Computed values

compound	space group	system	method	remark	result
Pt5 cluster on Ti(0001)	-	best structure from the search, no reaction with the substrate	r2SCAN+rVV10	this method missed its lab check; the slab's magnetism may be an artefact	E_b/n relative to isolated adatoms (positive = attractive) 0.21 eV; ΔE per atom relative to bulk metal -1.30 eV; E_b/n relative to isolated gas-phase atoms (positive = bound) 7.41 eV; binding energy relative to separate adsorbed clusters of 3 and 2 atoms (positive if bound) 0.35 eV
gas-phase reaction S(OiPr)2 → SH(OiPr) + Me2CO	-	-	ωB97M(2)//PBE0-D3(BJ)	not checked against measurements	one-step enthalpic barrier at 298 K 217.3 kJ/mol
amorphous mixed oxide of indium, gallium and zinc in the atomic proportions 3:2:1	-	O atom (bonded to 2 In and 1 Ga; to 3 In and 1 Ga without the defect; 3.09 Å from the defect) at interstitial H (charge -1; as a hydroxyl; nearest metals Zn at 2.6 Å, Ga at 2.6 Å, In at 2.8 Å, Ga at 2.9 Å and Zn at 3.3 Å)	LAK on r2SCAN geometries	such values missed their lab check; a learned potential made the glass; metals trap two of the electrons, and in HSE06 such forms are almost never as stable as charge +1; includes a lasting rearrangement of the glass	¹⁷O quadrupolar coupling constant C_Q 3.20 MHz
the reaction Ir(CH2CHCHCH2)(Cp)* → Ir(CH2CHCHCH2)* + (Cp)* on Ir(111)	-	-	rev-vdW-DF2	this method missed its lab check; the saddle is mainly another motion than the bond's breaking	activation energy from the adsorbed reactant 0.68 eV; transition-state energy referenced to the vapour-phase reactant -0.33 eV
amorphous InGaZnO4 of low density (4.75 g/cm³)	-	O atom (bonded to 2 In and 1 Zn; 3.89 Å from the defect) at interstitial H (charge +1; as a hydroxyl; nearest metals In at 2.5 Å, In at 2.6 Å, In at 2.7 Å, Zn at 2.9 Å and Ga at 3.2 Å)	r2SCAN	such values missed their lab check; a learned potential made the glass	¹⁷O quadrupolar coupling constant C_Q 4.62 MHz; η_Q 0.80
Si•(O₂Si) dangling bond near the Si(001)/SiO2 boundary in interface model 2	-	0.9 Å into the amorphous SiO2 from interface 1, total charge 0, reaction: Si-H + H′2 → Si-H′ + HH′	r2SCAN + transition-state theory with a kT/h prefactor	one path at one site in one model; the same calculation in HSE06 missed its lab check	log10 of the forward rate constant (s⁻¹) from the ZPE-corrected barrier at 125 °C -15.6; log10 of the forward rate constant (s⁻¹) from the ZPE-corrected barrier at 400 °C -3.7; decadic logarithm of the ZPVE-corrected rate constant of the reverse reaction in s⁻¹ at 125 °C -17.4; decadic logarithm of the ZPVE-corrected rate constant of the reverse reaction in s⁻¹ at 400 °C -4.8
gas-phase reaction [Zn(SiH3)2]2 → 2 Zn(SiH3)2	-	-	r2SCAN-D4//PBE0-D3(BJ)	not checked against measurements	enthalpy change of dissociation at 298 K 42.1 kJ/mol
reaction Rh(acac)3* → Rh(CH3C(O)CHC(CH2)O)(acac)2* + H* on Rh(111) precovered with 1.3 acac per nm²	-	1.57 nm² cell, acac: acetylacetonate	r2SCAN+rVV10//rev-vdW-DF2	the same calculation in rev-vdW-DF2 missed its lab check on clean surfaces' barriers; the slab's lower magnetic state isn't used	activation energy from the adsorbed reactant 0.32 eV; ΔΔE_TS (covered − clean, each vs. gas phase) 0.68 eV
aqueous cleavage of the Si-O bond of Si(OH)-O at a corner of the prism Si6O9, on the edge between its two triangles, whose other corners bear H (a cluster model of SiO2) by acid hydrolysis with H3O⁺	-	with 3 extra explicit water molecules and 1 M etchant, via an associative route other than the lowest route identified	LC-ωPBE-D3(BJ)/SMD//B3LYP-D4	this method missed its lab check; probably too high, as the hydronium must stay beside the bond	Gibbs free energy barrier at 25 °C (largest rise from the reactants or any preceding minimum) 104.4 kJ/mol
splitting of chemisorbed SiCl3F into adsorbed SiCl2F and a chlorine adatom on Si-terminated Mo3Si(110)	-	-	harmonic transition-state theory on r2SCAN+rVV10//rev-vdW-DF2	the same calculation in rev-vdW-DF2 missed its lab check on barriers; DFT didn't follow the whole path	log10(k_f/s⁻¹) at 200 °C 9.1; log10(k_f/s⁻¹) at 300 °C 9.6; log10(k_f/s⁻¹) at 400 °C 10.0; log10 of the reverse rate constant in s⁻¹ at 300 °C, per site at unit coverages 1.7; log₁₀ of the surface reaction probability per collision from the gas phase at 300 °C -2.9
IrSi (iridium silicide)	Pnma, No. 62	N at a vacancy trap on the Ir sublattice, N neighbouring 3 Si and 1 Ir, vacancy creation included, N from NH3 precursor giving off H2, Ir removed to its elemental phase	r2SCAN	not checked against measurements	E_sol (no ZPE) 2.92 eV; heat of solution with zero-point correction 2.51 eV
gaseous Cu(dmap)	-	name: (1-dimethylamino-2-propoxo)copper	binary-encounter-Bethe (BEB) theory on Hartree-Fock orbitals with an ωB97M-V threshold	not checked against measurements; its ionization threshold is unsure; Hartree-Fock's electronic state may differ from DFT's	maximum total EI cross section 19.1 Å²; electron energy at the ionization cross section maximum 92 eV
amorphous In-Ga-Zn oxide (In:Ga:Zn = 1:3:2)	-	O atom (bonded to 2 In and 1 Ga; 3.59 Å from the defect) at an O vacancy holding one H (charge -1; as H on metal; the missing O was bonded to 1 In, 1 Ga and 1 Zn; nearest metals Zn at 1.8 Å, In at 2.3 Å, Ga at 2.8 Å, Zn at 3.2 Å and Ga at 3.5 Å)	HSE06 on r2SCAN geometries	such values missed their lab check; a learned potential made the glass; metals trap two of the electrons, and in HSE06 such forms are almost never as stable as charge +1; includes a lasting rearrangement of the glass	¹⁷O quadrupolar coupling constant C_Q 4.60 MHz
gaseous ZrCl3(OtBu)	-	name: (tert-butoxo)trichlorozirconium	r2SCAN-D4//ωB97X-D3(BJ)	not checked against measurements	first vertical ionization energy 10.09 eV; adiabatic IP 9.59 eV; vertical EA 0.23 eV; EA_adiab 0.92 eV; vertical photodetachment energy of the anion 1.77 eV
hydrolysis of the Ge–O bond of GeF3-OSiH3 (a cluster model of SiGe oxide) in aqueous solution	-	associative reaction in pure water with 3 more waters included explicitly	B3LYP-D4/C-PCM	this method missed its lab check	free energy rise between the two structures that determine the ωB97M-V barrier (25 °C) 46.9 kJ/mol
deprotonation of aqueous [FeCl3(H2O)3] to give [FeCl3(OH)]⁻, 2 H2O and H⁺	-	-	LC-ωPBE-D3(BJ)/SMD//B3LYP-D4 with no outer waters and a literature proton hydration energy	the same calculation in ωB97M-V/SMD missed its lab check; the method's mean absolute error on like measurements is 4.1 log units	acid dissociation constant (pKa) at 25 °C -2.4
Ge-I	-	substitutional Ta atom, M_tot = 1 μ_B at q = 0, M_tot = 2 μ_B at q = -1	r2SCAN	this method missed its lab check	(0/-1) charge transition level above the VBM 0.14 eV; (0/-1) charge transition level below the CBM 0.31 eV
splitting of chemisorbed AlBrCl into adsorbed AlCl and a bromine adatom on Al-terminated Al3Ta(110)	-	-	rev-vdW-DF2	this method puts whole depositions too far uphill	reaction energy relative to isolated adsorbed species, without coadsorbate interactions 0.47 eV
surface step SiH2OC(CH3)(CHC(CH3)(O))* → acac* + SiH2* on the Co/Si-terminated CoSi(100) surface	-	acac: acetylacetonate	r2SCAN+rVV10//rev-vdW-DF2	the same calculation in rev-vdW-DF2 missed its lab check; the slab's lower magnetic state isn't used; further bonds break past the saddle	activation energy from the adsorbed reactant 1.15 eV
α-Al2O3 (0001) (hydroxylated, bridging OH: 15.3 nm⁻²)	-	surface O atom (bonded to Al, and to Mo of the adsorbate; 0.6 Å above the adsorbate-free surface's top heavy atom) beside the adsorbed product of the step O-H* + MoCl5 → O-MoCl4* + HCl, surface concentration Γ = 0.73 nm⁻²	HSE06 ΔSCF on r2SCAN+rVV10 geometries	its lab check passed, but had no case like this; the product may have lower forms	O 1s core-level binding energy (CLBE, from the surface's pre-adsorption vacuum level, aligned to one measured peak) 536.02 eV; oxygen 1s core-electron binding energy shift (ΔCEBE) from the same level in the substrate 1.86 eV
Si(001)-(2×1):H at an in-plane strain of +3.0%	-	reaction PH3(g) + H* → PH2* + H2(g) (exchange with a surface group; the two bonds swap partners) at a surface Si atom, lateral cell area of 2.51 nm²	transition-state theory on RPBE//r2SCAN+rVV10	not checked against measurements	log10 r (r in s⁻¹ per free site), from the gas phase at 1 Torr and 400 °C -14.1; log10 r (r in s⁻¹ per free site), from the gas phase at 1 Torr and 600 °C -10.1; log10 r (r in s⁻¹ per free site), from the gas phase at 1 Torr and 800 °C -7.5; log10 r (r in s⁻¹ per free site), from the gas phase at 1 Torr and 1000 °C -5.8
Xe + Tl system (two neutral atoms in free space)	-	lowest state identified, spin-unrestricted SCF	scalar-relativistic MP2	unlike r2SCAN's	net number of unpaired spins at a separation of 0.6 Å 1
a single Ru adatom on Ta(110) with Si in a quarter of its top layer	-	-	r2SCAN+rVV10	not checked against measurements; a lower route may have been missed; the added element's arrangement is assumed	hopping diffusion barrier E_hop along the lowest-barrier direction 1.562 eV
a free-standing (101) film of 8 cation layers cut from polar orthorhombic (Pca21) ZrO2	-	polar axis c, with 1 × (O replaced by 2 F) on each face per 37 Å² cell, faces named by its polarization as cut	r2SCAN+rVV10	not checked against measurements; the film left that phase as it relaxed, and what it became depends on the search	slab excess energy over the bulk crystal and isolated HF and H2O at 0 K, divided by the combined area of both faces 0.525 J/m²; energy above the monoclinic bulk (space group P21/c), with HF and H2O referenced to the free molecules at 0 K 186.6 meV per cation; ΔE_rxn per O exchanged for 2 F (clean-slab reference, HF consumed, H2O formed, negative if favored) -3.746 eV; difference in vacuum energy level, positively poled face minus negatively poled face 0.00 eV
aqueous [VO2(H3PO4)(H2O)3]⁺	-	distorted octahedral, singlet, ligand bound by 1 phosphoryl O, protonated at phosphoryl O ×3; ligand, in any protonation state: phosphate	ωB97M-V/SMD//B3LYP-D4 with no outer waters	-	E(HOMO) -10.944 eV; LUMO energy level (E_LUMO, potentially a diffuse state) -0.427 eV; solvation energy from a continuum solvent model -395.8 kJ/mol; electric dipole moment with respect to the center of mass 16.01 D
a-Si3N4 with 4.3 NH2/nm² and 4.3 NH/nm²	-	reaction [C5H7O2]* + Ru(PhEt)(Et-chd) → [C5H7O2]Ru(PhEt)* + Et-chd (Ru(PhEt)(Et-chd) = (1-ethyl-1,4-cyclohexadiene)(ethylbenzene)ruthenium) at a full inhibitor layer of acetylacetone (enol) (bound by Hacac + NH2* → C5H7O2* + NH3; 3.4 per nm²), cell footprint 1.16 nm², gas pressure set to 10 Pa	transition-state theory on optB88-vdW//r2SCAN+rVV10	not checked against measurements; from a constrained structure, not a true saddle; its edge-sharing tetrahedra may be unusually reactive; one patch of a glass that a learned potential made; the products lie above the transition state; the slab has a lower form; with estimated vibrations	log10 of the reactive sticking probability at 250 °C -22.7
a free-standing (110) film of 3 cation layers cut from monoclinic (P21/c) Hf0.5Zr0.5O2	-	Hf and Zr in alternate planes, bare	one-shot HSE06 on r2SCAN+rVV10 orbitals and geometries	not checked against measurements; it may have no barrier to the lower form; only metastable; the k-mesh can miss a band edge	bulk-based electron affinity of the surface with the higher vacuum level 1.21 eV; bulk-based EA of the surface with the lower E_vac 1.17 eV
CoCp(CO)2 adsorbed on Si-terminated CoSi2(111) precovered with 1.3 Co(Cp) per nm²	-	lateral cell area: 1.49 nm²	r2SCAN+rVV10//rev-vdW-DF2	the same calculation in rev-vdW-DF2 missed its lab check on clean surfaces; an adsorbed state may be short-lived	ΔE_ads (negative for stable adsorption) -1.45 eV; adsorption energy relative to that on the clean surface (positive = destabilized) 0.17 eV
zinc-blende GaAs	F-43m	vacancy of Ga next to interstitial H, charge -1, spin 1/2, about Cs symmetry, nucleus: Ga with 4 As at 2.43 to 2.47 Å, 2.43 Å from the atom with the most spin, mean of 2 alike	DD-PBE0 on HSE06 geometries	probably depends on the cell's size; the isotropic part lacks core polarization	A_iso(⁶⁹Ga) -24.3 MHz; ⁶⁹Ga anisotropic hyperfine parameter b (A∥ = a + 2b) 1.57 MHz
Cu substituting for Al at the coincidence interface of Al-terminated θ-CuAl2(001) with two sheets of graphene	-	1 antisite per 1.08 nm² of interface, 3:20 coincidence of surface cells, twist angle 15°, in-plane strains of 3.5% and -0.4% in graphene	rev-vdW-DF2	the same calculation in r2SCAN missed its lab check; an idealized interface, with no sites tried inside the graphene	per-antisite change in the ideal work of separation (Rice–Wang), CuAl2 fracture surface, negative if embrittling -0.04 eV
α-quartz SiO2	P3_221, No. 154	As–vacancy defect pair (As_Si–V_Si), charge 0, spin 1/2, about C1 symmetry, nucleus: O with 1 O at 1.33 Å, part of the defect and with the most spin	DD-PBE0 on HSE06 geometries	-	isotropic hyperfine interaction with the oxygen-17 nucleus -63.2 MHz; anisotropic ¹⁷O hyperfine coupling constant b (A∥ = a + 2b) -128 MHz; electric quadrupole interaction constant eQV_zz/h of O-17 20.8 MHz; net spin within the atom's Voronoi cell 0.764 electrons
diamond (C)	-	Zn at an interstitial site, neutral point defects, number density 1·10²⁰ cm⁻³	HSE06 (partly with r2SCAN force constants) + T-matrix and Boltzmann transport	the same calculation in r2SCAN missed its lab check; from a small supercell, whose images affect the defect strongly	lattice thermal conductivity at 300 K with defect scattering from force-constant changes only (defect mass neglected) 692 W m-1 K-1